1. (100) AgCl surface, top Ag atom (originally bonded to 4 Cl) carrying 1 hfac (the surface has 1 Cl fewer), simulation cell with a 1.81 nm² cross-section parallel to the surface: r2SCAN+rVV10 (remark: includes a rearrangement of the surface; the whole slab distorted, so it may not be the real surface) Bader net atomic charge (NAC) of Ag 0.67 e, sum of the Bader charges of the ligands -0.81 e, Ag atom outward displacement 0.16 Å, shortest silver–surface bond length 2.69 Å, remaining back-bond count of the Ag atom to the surface 3